Calculated properties

Task: estimate the PET-OMat-S (machine-learned potential) result for ThIn4C4 (space group I4/m).
Answer: lowest q = 0 optical phonon frequency ν_opt (minus sign if imaginary) -68.95 1/cm

Q: What does r2SCAN give for monoclinic As₂Mg₃NiO₉ (space group C2/m)?
A: The largest on-site spin moment is 1.730 Bohr magnetons.